Calculated properties

At the HSE06 on r²SCAN geometries level, a Ga atom (bonded to 4 O; 3.25 Å from the defect) at interstitial H (charge -1; as H on metal; nearest metals Ga at 1.6 Å, Zn at 1.8 Å, Ga at 2.9 Å, In at 3.0 Å and Ga at 3.2 Å) in amorphous InGaZnO4 (remark: such values missed their lab check; a learned potential made the glass; usually not the lowest form at this charge) shows a quadrupole coupling C_Q of ⁷¹Ga of 15.2 MHz.